{"formula": "ZnZr3", "sg": "Cmcm", "case": "on the lattice of MgZr3", "xc": "optB88-vdW", "density of states within about 0.2 eV of the Fermi level [states/eV per atom]": 1.344}
{"formula": "Pd2Cu2InSn", "sg": "I4mm", "case": "-0.8% biaxial strain in the (110) plane", "xc": "vdW-DF3-opt2", "density of states within about 0.2 eV of the Fermi level [states/eV per atom]": 0.416}
{"formula": "BaIrGa2", "sg": "R-3m", "xc": "revTPSS", "density of states within about 0.2 eV of the Fermi level [states/eV per atom]": 0.700, "mean Fermi velocity [10⁵ m/s]": 5.145}
{"formula": "In4AlPBi4", "sg": "I-4m2", "xc": "TASK", "density of states within about 0.2 eV of the Fermi level [states/eV per atom]": 0.033}